| Crystal | Space group | Functional | Result |
|---|---|---|---|
| Sb2 Se5 Sn1 | P1, triclinic | HSE06 hybrid DFT | theoretical minimum direct band gap 2.24 eV; theoretical band gap including spin-orbit coupling 1.98 eV; theoretical direct gap E$_g$,dir with spin-orbit coupling included 2.20 eV |
| Al1 Ce3 Fe1 S7 | P6$_3$, hexagonal | r2SCAN meta-GGA | V$_{zz}$(Fe) 14.4 ×10²¹ V/m²; η of the EFG at Fe 0.18; V$_{zz}$(Al) -0.31 ×10²¹ V/m²; η of the EFG at Al 0.15; magnitude of C$_Q$(Al) 1.09 MHz; highest nuclear quadrupole resonance frequency of aluminum 0.324 MHz |
| Ga2 Pt1 Y5 | I4/mcm, tetragonal | r2SCAN meta-GGA | Fermi-level density of states 0.77 per eV per atom |
| C$_{16}$H$_8$Br$_2$N$_2$ | Cc, monoclinic | r²SCAN+rVV10 | 4p-projected electron count per Br site in the occupied bands 4.9; centre of gravity of the occupied Br 4p states with respect to the top of the valence band -2.85 eV |
| C$_{15}$H$_{19}$NO$_3$S | P-1, triclinic | r²SCAN+rVV10 | average electron effective mass 5.00 m₀ |
| O6 Pd1 Sn1 Sr2 | P2$_1$/c, monoclinic | r²SCAN + SOC | valence-band spin splitting 0.00 meV; valence-band spin-splitting constant 0.00 eV Å; conduction-band spin splitting Δ$_c$ 0.00 meV; linear spin-splitting coefficient of the conduction band 0.00 eV Å |
| F4 K1 Mo1 | P-1, triclinic | r²SCAN+U shifted to the HSE06 gap | direct absorption onset at α = 1 μm⁻¹ 4.24 eV; theoretical absorption edge offset above E$_g$ 0.61 eV; direct absorption onset at α = 10 μm⁻¹ 7.51 eV; direct-transition absorption coefficient α(589 nm) 0.00 per μm; η$_{max}$ of an ideal 0.5 μm thick solar cell (direct transitions only) 0.1 % |
| SrAg8Te6 | R-3 | r²SCAN+rVV10 | Bader partial charge averaged over Ag sites 0.12 e; Bader partial charge averaged over Sr sites 1.43 e; Bader partial charge averaged over Te sites -0.40 e |